DFT results

With r2SCAN+rVV10, we obtain for Zn3SbTe2 in Imm2 a ΔH_f of -0.29 eV per atom.

With PBE0, we obtain for PaTl3F8 in I4/mcm a ΔH_f of -2.98 eV per atom.

Calculations on Sc6NaN2 in P3 with r²SCAN yield a ΔH_f of -0.90 eV per atom.

With r²SCAN, we obtain for SnAl2Rh3 in P4/mmm a ΔH_f of -0.84 eV per atom.